{"compound": "homogeneous gas-phase protolytic reaction between Zr(OH)F3 and H2O producing Zr(OH)2F2 and HF", "method": "PBE0-D3(BJ)//ωB97X-D3(BJ)", "remark": "the same calculation in ωB97M-V missed its lab check on activation energies; the saddle lies below the separated products", "activation enthalpy at 298 K relative to the separated reactants on the singlet surface [kJ/mol]": 7.8}
{"compound": "homogeneous gas-phase protolytic reaction between HfF4 and HBr producing HfBrF3 and HF", "method": "PW6B95-D3(BJ)//ωB97X-D3(BJ)", "remark": "the same calculation in ωB97M-V missed its lab check on activation energies; the saddle lies below the separated products", "activation enthalpy at 298 K relative to the separated reactants on the singlet surface [kJ/mol]": 14.8}
{"compound": "homogeneous gas reaction Ta(CH3)3Cl2 + H → Ta(CH2)(CH3)2Cl2 + H2 (abstraction by H)", "method": "ωB97M-V//ωB97X-D3(BJ)", "remark": "this method missed its lab check on activation energies", "enthalpy barrier at 298 K with respect to the free reactants on the doublet potential energy surface [kJ/mol]": 28.7}
{"compound": "homogeneous gas reaction SiH3N(CH3)2 + O → SiH3N(CH2)(CH3) + OH (abstraction by O)", "method": "PBE0-D3(BJ)//ωB97X-D3(BJ)", "remark": "the same calculation in ωB97M-V missed its lab check on activation energies", "activation enthalpy ΔH‡ at 298 K for the triplet pathway from isolated reactants [kJ/mol]": -25.3}